Calculated properties

Calculations on the band of the O-H stretch of OH bonded to Hf and Si (one mode per cell) at the reacting site before the step Hf-O-H* + AlMe3 → Hf-O-AlMe2* + CH4 (earlier: HfCl4 binds at O-H and loses Cl as HCl, then H2O replaces the grafted group's Cl with OH, releasing HCl (three times)) on (101)-oriented alpha-cristobalite SiO₂ with 4.9 Q3 Si-OH surface sites per nm² (simulation cell of 1.6 nm²) with rev-vdW-DF2 (remark: such values missed their lab check in r2SCAN+rVV10) yield a harmonic frequency ω of 3574 1/cm.